According to r2SCAN+rVV10, brittle cleavage parallel to the (0001) crystallographic plane of hexagonal molybdenum ditelluride (P63/mmc) (2H polytype, cut between atomic planes 3.52 Å apart, with Te outermost on both sides) has a traction at a rigid opening displacement of 0.15 Å of 0.74 GPa, a traction at a rigid opening displacement of 0.3 Å of 1.19 GPa, a traction at a rigid opening displacement of 0.45 Å of 1.46 GPa, a traction at a rigid opening displacement of 0.6 Å of 1.57 GPa, a traction at a rigid opening displacement of 0.74 Å of 1.60 GPa and a traction at a rigid opening displacement of 0.8 Å of 1.59 GPa.